diffusion of nitrogen atoms along the Σ9 coincidence-site-lattice symmetric tilt boundary (221)[1$\bar{1}$0] in fcc rhodium
functional: r2SCAN
remark: this method missed its lab check
nitrogen interstitial migration energy in the [1$\bar{1}$0] direction: 0.67 eV
nitrogen interstitial migration energy in the [11$\bar{4}$] direction: 1.54 eV